(101) surface of α-cristobalite SiO2 with 4.9 Q³ silanols/nm², band of the antisymmetric C-H stretch of CH3 bonded to N (the lower in wavenumber of 2 such; 3 modes per cell) at the reacting site after the step Zn-O-H* + Hf(NMe2)4 → Zn-O-Hf(NMe2)3* + HNMe2 (earlier: ZnMe2 binds at O-H and loses Me as CH4, then H2O replaces the grafted group's Me with OH, releasing CH4), 1.6 nm² cell; rev-vdW-DF2 (remark: such values missed their lab check in r2SCAN+rVV10; the product may have lower forms); harmonic band position averaged over modes with intensities as weights: 2891 cm^-1